Computed values

Crystal	Space group	Case	Method	Remark	Result
PdPb<sub>3</sub>O<sub>4</sub>	I4/mmm	-	DFT-r2SCAN	-	atomic volume 16.1 Å³/atom
Al<sub>4</sub>Fe<sub>3</sub>Mn<sub>2</sub>	P-3m1	-	PET-OMat-S (machine-learned potential)	-	C<sub>44</sub> 37.87 GPa; Poisson's ratio (Voigt–Reuss–Hill average) 0.347; v<sub>L</sub> (polycrystal) 5.382 km s⁻¹; aggregate shear-wave velocity V<sub>S</sub> 2.602 km s⁻¹; elastic-constant Debye temperature T<sub>D</sub> 374.7 K
Ni<sub>2</sub>Pt<sub>2</sub>Fe	R3m	(11-20) face, 6.6 Å thick layer	optB88-vdW	-	vacuum work function 4.54 eV
Fe<sub>2</sub>Na<sub>2</sub>OSe<sub>2</sub>	I4/mmm	(100) face, 4.0 Å thick layer	DFT-HSE06	-	ionization potential (IP) 4.19 eV
half-Heusler NiTiSb	-	Pb<sub>Sb</sub> center, sublattice concentration 1/8	DFT-r2SCAN	-	cell parameter a 5.921 Å; average bond length at the dopant site (4 nearest neighbors) 2.632 Å; volume change per atom 0.515 %
Ba<sub>3</sub>GeO	I4/mcm	-	MACE-MPA-0 (machine-learned potential)	-	atomic volume 31.7 Å³/atom
Mo<sub>2</sub>WO<sub>6</sub>	P4<sub>2</sub>/mnm	-	DFT-PBEsol	without LO-TO splitting	highest Γ-point phonon frequency 742 1/cm
La4Ni3O8	I4/mmm	Pt substituting for Ni (site 1 of 2), 1 in 6	DFT-r2SCAN	-	cell parameter a 3.986 Å; unit-cell parameter c 26.40 Å; average bond length at the dopant site (4 nearest neighbors) 2.036 Å; volume change per atom 2.513 %